We ran HSE06 on the (110) surface of BaVAs2O8 [P21/c] (ending in Ba over O, from the bulk band edges) and found that its valence band maximum below the vacuum level is 6.8 eV.

When the (100) surface of monoclinic As2Se2S [C2/m] (Se-terminated, with As beneath, from the bulk band edges) is calculated with HSE06, the valence band maximum below the vacuum level is 5.5 eV.

When the (21-30) surface of wurtzite GaN (GaN-terminated, with GaN beneath, from the bulk band edges) is calculated with r2SCAN, the valence band maximum below the vacuum level is 6.0 eV. When GaN (P63mc) is measured, the ionisation energy is 7.5 eV (p-type; sum of electron affinity and band gap).

We ran r2SCAN+rVV10 on the (101) surface of Ba3Sb4 [Fdd2] (ending in Sb over Sb and 2 Ba, from the bulk band edges) and found that its valence band maximum below the vacuum level is 3.7 eV.

When the (11-20) surface of rhombohedral CaRb4Br6 [R-3c] (terminated by 2 Rb, with 2 Br beneath, from the bulk band edges) is calculated with r2SCAN+rVV10, the valence band maximum below the vacuum level is 6.1 eV.

When the (001) surface of orthorhombic CrRb2F5 [Pnma] (Rb-terminated, with F beneath, from the bulk band edges) is calculated with r2SCAN+U, the valence band maximum below the vacuum level is 4.9 eV.

We ran r2SCAN+rVV10 on the (110) surface of monoclinic In2Ag2SeS3 [C2] (Ag-terminated, with S and Ag beneath, from the bulk band edges) and found that its valence band maximum below the vacuum level is 5.9 eV.

When the (110) surface of orthorhombic Mg2AsN3 [Cmc2_1] (N-terminated, with MgAsN beneath, from the bulk band edges) is calculated with HSE06, the valence band maximum below the vacuum level is 6.4 eV.

We ran r2SCAN on the (110) surface of cubic double perovskite BiYBa2O6 (terminated by half a plane of O, with half a plane of O and Ba2YBiO2 beneath, from the bulk band edges) and found that its valence band maximum below the vacuum level is 6.3 eV.

We ran r2SCAN+rVV10 on the (101) surface of CsSH [I4/m] (ending in H over CsS2H, from the bulk band edges) and found that its valence band maximum below the vacuum level is 4.8 eV.

When the (001) surface of monoclinic Al4CoB2O10 [P2_1/c] (O-terminated, with O and Al beneath, from the bulk band edges) is calculated with HSE06, the valence band maximum below the vacuum level is 8.5 eV.

When the (100) surface of BiTaO4 [Pnna] (ending in 2 O over TaO2, from the bulk band edges) is calculated with r2SCAN, the valence band maximum below the vacuum level is 6.4 eV.

We ran HSE06 on the (31-1) surface of monoclinic Sr2Ge3O8 [C2/m] (O-terminated, with O and Ge beneath, from the bulk band edges) and found that its valence band maximum below the vacuum level is 7.3 eV.

We ran HSE06 on the (10-11) surface of rhombohedral Ba2NCl [R-3m] (terminated by half a plane of Cl, with Ba beneath, from the bulk band edges) and found that its valence band maximum below the vacuum level is 2.9 eV.

We ran HSE06 on the (001) surface of tetragonal Ga3CuP2Se2 [P-4m2] (terminated by half a plane of Cu, with Se beneath, from the bulk band edges) and found that its valence band maximum below the vacuum level is 5.2 eV.

We ran HSE06 on the (1-11) surface of AgP15 [P-1] (ending in 3 P over 3 P and 3 P, from the bulk band edges) and found that its valence band maximum below the vacuum level is 5.5 eV.